## R3m Sb2TeSe2(0001) on Pm-3m BaSnO3(100)
r2SCAN+rVV10 results
W_sep: 0.444 J/m²
minimum distance across the interface d_min: 3.12 Å

## Pa (110)/PtS2 (0001) interface
r2SCAN+rVV10 results
minimum distance across the interface d_min: 2.71 Å
interfacial dipole energy: -1.57 eV